First-principles data

Compound	Space group	Case	Method	Remark	Electron work function [eV]	measured
(001) CuPSe surface	#62	d_slab = 8.0 Å	HISS	-	5.6	-
MnAl2Ge	-	(001) film, about 8 Å thick (on the ordered crystal's own axes), with Tl for the outermost Al	MS1	-	3.6	-
(010) ClK2N2 surface	#12	d_slab = 6.3 Å	HSE06	-	1.5	-
(0001) manganese metal surface	#194	d_slab = 9.9 Å	r²SCAN	-	5.2	Mn (I-43m): work function 3.91 eV (thermionic)
cerium nickel silicide (CeNi2Si2)	#139	(100) facet, d_slab = 6.0 Å	PBEsol+SOC	-	3.8	-
Y3C2	R-3m	(11-20) surface, 7.2 Å film	r2SCAN+SOC	-	2.4	-
IrGe2	Fm-3m	(110) surface, 16.7 Å film	r²SCAN	-	4.7	-
Au2CuSn4	C2/m	(001) surface, 11.7 Å film	rev-vdW-DF2	-	4.5	-
MgPdAuZn intermetallic	-	(110) thin film, roughly 13 Å in thickness, outermost Au sites occupied by Cu	BEEF-vdW	-	4.4	-
ordered PtS0.5Se1.5	-	As-on-Se substitution (site 2 of 2) in a sheet, on 1 of 12 sublattice sites	r2SCAN+SOC	doubtful	5.6	-
(110) Heusler Cu2ErIn surface	-	d_slab = 4.6 Å	r²SCAN	-	3.2	-
Sc2RuZn4 intermetallic	#129	(100) facet, d_slab = 10.0 Å	HSE06	-	4.0	-
Rb2RuI6	Fm-3m	(111) surface, 6.4 Å film	WC	-	5.3	-
AuAg4 intermetallic	-	(110) thin film, roughly 9 Å in thickness, a {210} face of the cubic parent, outermost silver substituted with copper	HSE06	-	4.2	-
Co7Cu	Imm2	(100) surface, 4.9 Å film	r²SCAN	-	4.5	-
IrRhAl4 intermetallic	-	(010) thin film, around 7 Å in thickness, indices relative to the ordered structure's axes, outermost Al exchanged for Co	PBEsol	-	4.8	-
NbRu3Ni2Al4	Amm2	(010) surface, 6.3 Å film	r²SCAN	-	4.8	-
Ta2VMo3	P4/mmm	(101) surface, 11.9 Å film	HSE06	-	3.7	-
BaSr2Cu	R-3m	(11-20) surface, 4.3 Å film	HSE06	-	2.5	-
scandium germanide (Sc2Ge)	#129	(001) facet, d_slab = 22.3 Å	HSE06	-	3.1	-
(010) TiAs2-type hafnium diantimonide surface	-	d_slab = 18.7 Å	HISS	-	5.2	-
Fe2Co3Ga intermetallic	#164	(10-10) facet, d_slab = 10.3 Å	HSE06	-	4.0	-
hafnium zirconium niobium nitride (Hf2Zr2Nb3N7)	#12	(100) facet, d_slab = 9.9 Å	PBEsol	-	3.2	-
Sc3GaO	P63/mmc	(10-10) surface, 10.5 Å film	r²SCAN	-	4.0	-